With r2SCAN, we obtain for HfZr4Ag [#123] a formation enthalpy of -0.01 eV/atom.